{"compound": "near-interfacial (V_O + NH) defect in a-SiO2/a-InGaZnO4 heterostructure model 2", "system": "6.6 Å into the amorphous InGaZnO4 from interface 1", "method": "DFT (r2SCAN)", "remark": "one site in one model; the passivant doesn't stay bonded at the defect; this method missed its lab check", "O–H bond length in charge state 0 [Å]": 0.984, "harmonic-approximation O-H stretch wavenumber ν̃ at q = 0 [cm-1]": 3397, "fundamental O-H stretch frequency (anharmonic), charge state 0 [cm-1]": 3141, "harmonic ν(O-D) at q = 0 [cm-1]": 2473, "anharmonic O-D LVM wavenumber, q = 0 [cm-1]": 2338}